Computed values

HSE06 predicts that an Ir atom occupying a Si lattice site (Ir_Si) in 4H-silicon carbide (4H polytype, charge 0, spin 1/2, on the hexagonal site of Si, about Cs symmetry, nucleus: C with 3 Si at 1.84 to 1.86 Å and 1 Ir at 2.05 Å, 2.05 Å from the atom with the most spin) has a principal ¹³C hyperfine value (smallest in size) of 16.8 MHz, a principal ¹³C hyperfine value (middle in size) of 17.0 MHz, a principal ¹³C hyperfine value (largest in size) of 53.2 MHz and a core-polarization part of the isotropic ¹³C hyperfine coupling of -12.9 MHz. HSE06 gives substitutional Pt (Pt_C) in cubic diamond (carbon) (charge +1, spin 1/2, about C3v symmetry, nucleus: C with 3 C at 1.50 Å and 1 Pt at 1.86 Å, with the most spin) a principal ¹³C hyperfine value (smallest in size) of 12.7 MHz, a principal ¹³C hyperfine value (middle in size) of 12.7 MHz, a principal ¹³C hyperfine value (largest in size) of 150 MHz and a core-polarization part of the isotropic ¹³C hyperfine coupling of -56.0 MHz.